First-principles data

| formula | symmetry | system | method | remark | result |
|---|---|---|---|---|---|
| Li4GeO4 | No. 63 | electrons | r2SCAN + spin-orbit coupling | - | Seebeck coefficient at 600 K (doping 1e+18 per cm³) -514 μV/K; Seebeck coefficient at 600 K (doping 1e+19 per cm³) -318 μV/K; Seebeck coefficient at 600 K (doping 1e+20 per cm³) -140 μV/K |
| ScAlWO6 | No. 163 | holes | r2SCAN + spin-orbit coupling | - | Seebeck coefficient at 600 K (doping 1e+18 per cm³) 816 μV/K; Seebeck coefficient at 600 K (doping 1e+19 per cm³) 618 μV/K; Seebeck coefficient at 600 K (doping 1e+20 per cm³) 420 μV/K; Seebeck coefficient at 600 K (doping 1e+21 per cm³) 225 μV/K |
| Ba3Te2Se | No. 164 | electrons | r2SCAN + spin-orbit coupling | - | Seebeck coefficient at 600 K (doping 1e+18 per cm³) -583 μV/K; Seebeck coefficient at 600 K (doping 1e+19 per cm³) -385 μV/K; Seebeck coefficient at 600 K (doping 1e+20 per cm³) -197 μV/K; Seebeck coefficient at 600 K (doping 1e+21 per cm³) -57 μV/K |
| Ag2SO4 | I-42m | electrons | r2SCAN + spin-orbit coupling | - | Seebeck coefficient at 600 K (doping 1e+18 per cm³) -495 μV/K; Seebeck coefficient at 600 K (doping 1e+19 per cm³) -299 μV/K; Seebeck coefficient at 600 K (doping 1e+20 per cm³) -125 μV/K |
| LiTaO3 | No. 63 | electrons | r2SCAN + spin-orbit coupling | - | Seebeck coefficient at 600 K (doping 1e+18 per cm³) -590 μV/K; Seebeck coefficient at 600 K (doping 1e+19 per cm³) -393 μV/K; Seebeck coefficient at 600 K (doping 1e+20 per cm³) -209 μV/K; Seebeck coefficient at 600 K (doping 1e+21 per cm³) -71 μV/K |
| antifluorite Rb2O | Fm-3m | holes | HSE06 + spin-orbit coupling | - | Seebeck coefficient at 600 K (doping 1e+18 per cm³) 896 μV/K; Seebeck coefficient at 600 K (doping 1e+19 per cm³) 698 μV/K; Seebeck coefficient at 600 K (doping 1e+20 per cm³) 499 μV/K; Seebeck coefficient at 600 K (doping 1e+21 per cm³) 302 μV/K |
| Ba8Bi4H2O | I4/mmm | holes | r2SCAN + spin-orbit coupling | The undoped crystal's own electrons and holes change the coefficient by 10 μV/K or more up to 10¹⁸ per cm³ at 600 K and up to 10¹⁹ at 900 K, and the second set's often at heavier doping and lower temperature too. Those values hang on the gap, and on giving electrons and holes the same relaxation time. r2SCAN usually makes a gap too narrow. HSE06 gives these bands a gap of 0.47 eV | Seebeck coefficient at 600 K (doping 1e+18 per cm³) 282 μV/K; Seebeck coefficient at 600 K (doping 1e+19 per cm³) 248 μV/K; Seebeck coefficient at 600 K (doping 1e+20 per cm³) 97 μV/K |
| SbO(AsO4) | No. 15 | electrons | HSE06 + spin-orbit coupling | - | Seebeck coefficient at 600 K (doping 1e+18 per cm³) -475 μV/K; Seebeck coefficient at 600 K (doping 1e+19 per cm³) -280 μV/K; Seebeck coefficient at 600 K (doping 1e+20 per cm³) -111 μV/K |
| Sr3Sc2O6 | No. 139 | holes | HSE06 + spin-orbit coupling | - | Seebeck coefficient at 600 K (doping 1e+18 per cm³) 635 μV/K; Seebeck coefficient at 600 K (doping 1e+19 per cm³) 437 μV/K; Seebeck coefficient at 600 K (doping 1e+20 per cm³) 242 μV/K; Seebeck coefficient at 600 K (doping 1e+21 per cm³) 93 μV/K |
| Zn2SnSiN4 | No. 31 | electrons | r2SCAN + spin-orbit coupling | - | Seebeck coefficient at 600 K (doping 1e+18 per cm³) -394 μV/K; Seebeck coefficient at 600 K (doping 1e+19 per cm³) -205 μV/K; Seebeck coefficient at 600 K (doping 1e+20 per cm³) -69 μV/K |
| Sr2HfSnO6 | P21/c | electrons | r2SCAN + spin-orbit coupling | - | Seebeck coefficient at 600 K (doping 1e+18 per cm³) -509 μV/K; Seebeck coefficient at 600 K (doping 1e+19 per cm³) -318 μV/K; Seebeck coefficient at 600 K (doping 1e+20 per cm³) -172 μV/K; Seebeck coefficient at 600 K (doping 1e+21 per cm³) -76 μV/K |
| SmBi2O4Cl | No. 123 | holes | HSE06 | - | Seebeck coefficient at 600 K (doping 1e+18 per cm³) 672 μV/K; Seebeck coefficient at 600 K (doping 1e+19 per cm³) 474 μV/K; Seebeck coefficient at 600 K (doping 1e+20 per cm³) 280 μV/K; Seebeck coefficient at 600 K (doping 1e+21 per cm³) 122 μV/K |